amorphous In-Ga-Zn oxide (In:Ga:Zn = 1:4:1), O atom (bonded to 1 In and 2 Ga; 3.47 Å from the defect) at an O vacancy holding two H (charge +2; as one H on metal and a hydroxyl; the missing O was bonded to 1 In and 2 Ga; nearest metals Ga at 1.6 Å, Ga at 2.0 Å, In at 2.6 Å, Ga at 3.2 Å and Ga at 3.3 Å); HSE06 on r²SCAN geometries (remark: such values missed their lab check; a learned potential made the glass); oxygen-17 quadrupolar coupling C_Q: 3.89 MHz
a-InGaZnO4 model prepared by cooling at 3 K/ps, O atom (bonded to 1 In and 2 Ga; 3.32 Å from the defect) at interstitial H (charge -1; as a hydroxyl; nearest metals Ga at 2.4 Å, Ga at 2.5 Å, Zn at 2.5 Å, Ga at 2.8 Å and In at 2.8 Å); LAK on r²SCAN geometries (remark: such values missed their lab check; a learned potential made the glass; the structure isn't a minimum in HSE06; metals trap two of the electrons, and in HSE06 such forms are almost never as stable as charge +1; includes a lasting rearrangement of the glass); oxygen-17 quadrupolar coupling C_Q: 4.73 MHz